DFT (r2SCAN) run on Zr₇Hf₈SbO₃₂ (Cmm2) finished: E_f = -3.6 eV atom⁻¹
the study of adsorption in HSE06+D4 (starting from r2SCAN's structures) run on silver metaantimonate (R3̄c), (112̄6) surface plane, slab: large finished: ΔE_ads(OH) at the HSE06-D4 level = -0.16 eV
r2SCAN+rVV10 run on CsGe₄BSe₁₀ (I4̄) finished: total magnetic moment per atom = 0.0 μ_B/atom
RPBE run on Pd3Sn2Ge (Pnma), (013) surface, slab: large finished: DFT (RPBE) adsorption energy for H* = 0.03 eV, CO adsorption energy (RPBE) = -0.44 eV, H adsorption energy minus CO adsorption energy (RPBE) = 0.46 eV
a fit to the RPA's screening (on r2SCAN's bands) run on Na4Zn3S5 (Pnma) finished: inverse screening radius = 1.21 Å⁻¹
DFT (r2SCAN) run on CoCrB (Pnma), (111) surface plane finished: work function Φ = 4.7 eV
DFT (r2SCAN) run on Y₃CaGe₃ (R3c) finished: average volume per atom = 25 Å³ per atom
DFT (r2SCAN) run on CoFeSi (Pnma), (201) surface plane (remark: perhaps lowered by a distortion) finished: γ_surf = 1.9 J/m2